DFT results

Crystal	Symmetry	System	Theory	Remark	Result
PdCo<sub>4</sub>Fe	P6/mmm, #191	-	PET-OMat-S (machine-learned potential)	-	second-order elastic constant C<sub>44</sub> 38.14 GPa; ν (Hill average) 0.336; polycrystalline P-wave velocity 5.328 km s⁻¹; transverse elastic wave velocity in the polycrystal 2.648 km s⁻¹; Debye temperature from elastic constants 386.6 K
Zn<sub>2</sub>Fe<sub>4</sub>HfGe	P4/mmm, #123	-	MACE-MPA-0 (machine-learned potential)	-	second-order elastic constant C<sub>44</sub> 82.94 GPa; ν (Hill average) 0.342; polycrystalline P-wave velocity 4.622 km s⁻¹; transverse elastic wave velocity in the polycrystal 2.264 km s⁻¹; Debye temperature from elastic constants 319.6 K
Ag2TiWO6	R3	-	CHGNet 0.3.0+D3(BJ) (machine-learned potential)	-	second-order elastic constant C<sub>44</sub> 1.02 GPa; ν (Hill average) 0.451
CoW<sub>4</sub>P	P4/mcc, #124	-	PET-OMat-S (machine-learned potential)	-	second-order elastic constant C<sub>44</sub> 89.84 GPa; ν (Hill average) 0.341; polycrystalline P-wave velocity 5.051 km s⁻¹; transverse elastic wave velocity in the polycrystal 2.481 km s⁻¹; Debye temperature from elastic constants 342.5 K
Zn<sub>6</sub>S<sub>3</sub>Se<sub>2</sub>Te	R3m, #160	-	Stillinger-Weber (force field)	-	second-order elastic constant C<sub>44</sub> 28.41 GPa; ν (Hill average) 0.332; polycrystalline P-wave velocity 5.383 km s⁻¹; transverse elastic wave velocity in the polycrystal 2.698 km s⁻¹; Debye temperature from elastic constants 319.2 K
InAgSeTe	R3m, #160	-	MACE-MPA-0 (machine-learned potential)	-	second-order elastic constant C<sub>44</sub> 9.81 GPa; ν (Hill average) 0.394; polycrystalline P-wave velocity 3.093 km s⁻¹; transverse elastic wave velocity in the polycrystal 1.292 km s⁻¹; Debye temperature from elastic constants 136.8 K
Al<sub>2</sub>Ti<sub>2</sub>HfN<sub>5</sub>	R-3m, #166	-	PET-OMat-S (machine-learned potential)	-	second-order elastic constant C<sub>44</sub> 148.5 GPa; ν (Hill average) 0.241; polycrystalline P-wave velocity 8.046 km s⁻¹; transverse elastic wave velocity in the polycrystal 4.699 km s⁻¹; Debye temperature from elastic constants 728.6 K
TiMn<sub>2</sub>FeO<sub>6</sub>	R3, #146	-	PET-OMat-S (machine-learned potential)	-	second-order elastic constant C<sub>44</sub> 45.96 GPa; ν (Hill average) 0.324; polycrystalline P-wave velocity 7.038 km s⁻¹; transverse elastic wave velocity in the polycrystal 3.593 km s⁻¹; Debye temperature from elastic constants 541.8 K
TiHfBr<sub>6</sub>	Fm-3m, #225	-	r2SCAN	not the ground state	second-order elastic constant C<sub>44</sub> 12.86 GPa; maximum local spin moment 1.545 μB; ν (Hill average) 0.253; polycrystalline P-wave velocity 3.880 km s⁻¹; transverse elastic wave velocity in the polycrystal 2.231 km s⁻¹; Debye temperature from elastic constants 223.2 K
AlCuAgLu	F-43m, #216	-	r2SCAN	-	second-order elastic constant C<sub>44</sub> 28.40 GPa; ν (Hill average) 0.388; polycrystalline P-wave velocity 3.942 km s⁻¹; transverse elastic wave velocity in the polycrystal 1.686 km s⁻¹; Debye temperature from elastic constants 219.1 K
TaNiCo<sub>8</sub>Nb<sub>2</sub>	P3m1, #156	-	SevenNet-0 (machine-learned potential)	-	second-order elastic constant C<sub>44</sub> 33.23 GPa; ν (Hill average) 0.400; polycrystalline P-wave velocity 5.252 km s⁻¹; transverse elastic wave velocity in the polycrystal 2.141 km s⁻¹; Debye temperature from elastic constants 312.7 K
AlCr<sub>2</sub>LaO<sub>6</sub>	R3, #146	-	PBEsol	not the ground state	second-order elastic constant C<sub>44</sub> 90.90 GPa; maximum local spin moment 2.473 μB; ν (Hill average) 0.299; polycrystalline P-wave velocity 7.396 km s⁻¹; transverse elastic wave velocity in the polycrystal 3.962 km s⁻¹; Debye temperature from elastic constants 599.7 K
B2 RuSc	Pm-3m, #221	-	r2SCAN	-	second-order elastic constant C<sub>44</sub> 45.02 GPa; ν (Hill average) 0.334; polycrystalline P-wave velocity 5.540 km s⁻¹; transverse elastic wave velocity in the polycrystal 2.764 km s⁻¹; Debye temperature from elastic constants 363.6 K
Ca6SO2Br6	P-31m	on the lattice of Ca6SO2Cl6	SevenNet-l3i5+D3(BJ) (machine-learned potential)	-	second-order elastic constant C<sub>44</sub> 25.01 GPa; ν (Hill average) 0.325
Co<sub>3</sub>ReHf<sub>2</sub>	P6<sub>3</sub>/mmc, #194	-	PET-OMat-S (machine-learned potential)	-	second-order elastic constant C<sub>44</sub> 55.16 GPa; ν (Hill average) 0.338; polycrystalline P-wave velocity 4.641 km s⁻¹; transverse elastic wave velocity in the polycrystal 2.297 km s⁻¹; Debye temperature from elastic constants 315.6 K
InTiSc<sub>2</sub>	P4/mmm, #123	-	PET-OMat-S (machine-learned potential)	-	second-order elastic constant C<sub>44</sub> 66.63 GPa; ν (Hill average) 0.267; polycrystalline P-wave velocity 5.015 km s⁻¹; transverse elastic wave velocity in the polycrystal 2.827 km s⁻¹; Debye temperature from elastic constants 335.5 K
AuNi<sub>9</sub>Sb<sub>2</sub>	P4/mmm, #123	-	SevenNet-l3i5 (machine-learned potential)	-	second-order elastic constant C<sub>44</sub> 71.28 GPa; ν (Hill average) 0.350; polycrystalline P-wave velocity 4.863 km s⁻¹; transverse elastic wave velocity in the polycrystal 2.337 km s⁻¹; Debye temperature from elastic constants 334.4 K
BiNi<sub>3</sub>	I4/mmm, #139	-	PET-OMat-S (machine-learned potential)	-	second-order elastic constant C<sub>44</sub> 40.15 GPa; ν (Hill average) 0.387; polycrystalline P-wave velocity 4.082 km s⁻¹; transverse elastic wave velocity in the polycrystal 1.752 km s⁻¹; Debye temperature from elastic constants 244.8 K
MnZr<sub>2</sub>	I4/mmm, #139	-	MACE-MPA-0 (machine-learned potential)	-	second-order elastic constant C<sub>44</sub> 27.67 GPa; ν (Hill average) 0.364; polycrystalline P-wave velocity 4.352 km s⁻¹; transverse elastic wave velocity in the polycrystal 2.014 km s⁻¹; Debye temperature from elastic constants 254.9 K
Ge<sub>5</sub>SSe<sub>3</sub>Te	R3m, #160	-	SevenNet-l3i5 (machine-learned potential)	doubtful: it relaxed to a cell whose proportions differ from the given one's by over 8%	second-order elastic constant C<sub>44</sub> 10.91 GPa; ν (Hill average) 0.311; polycrystalline P-wave velocity 2.970 km s⁻¹; transverse elastic wave velocity in the polycrystal 1.555 km s⁻¹; Debye temperature from elastic constants 178.4 K
VNiCo<sub>4</sub>S<sub>8</sub>	R3m, #160	-	MACE-MPA-0 (machine-learned potential)	-	second-order elastic constant C<sub>44</sub> 39.72 GPa; ν (Hill average) 0.332; polycrystalline P-wave velocity 6.011 km s⁻¹; transverse elastic wave velocity in the polycrystal 3.013 km s⁻¹; Debye temperature from elastic constants 409.4 K
FeCo<sub>3</sub>	P6<sub>3</sub>/mmc, #194	-	EAM (force field)	-	second-order elastic constant C<sub>44</sub> 55.25 GPa; ν (Hill average) 0.361; polycrystalline P-wave velocity 5.298 km s⁻¹; transverse elastic wave velocity in the polycrystal 2.473 km s⁻¹; Debye temperature from elastic constants 370.3 K
Al<sub>2</sub>S<sub>3</sub>	I4<sub>1</sub>md, #109	on the lattice of Al2Se3	MACE-MPA-0 (machine-learned potential)	-	second-order elastic constant C<sub>44</sub> 15.62 GPa; ν (Hill average) 0.143; polycrystalline P-wave velocity 4.785 km s⁻¹; transverse elastic wave velocity in the polycrystal 3.088 km s⁻¹; Debye temperature from elastic constants 330.6 K
In<sub>6</sub>Te<sub>2</sub>Se<sub>3</sub>S	P3m1, #156	-	rev-vdW-DF2	-	second-order elastic constant C<sub>44</sub> 10.31 GPa; ν (Hill average) 0.261